Compound & Space group & Method & ΔHf [eV atom⁻¹] \\
\hline
Hg4SSe2Te & C2/m & hybrid DFT (HSE06) & -0.07 \\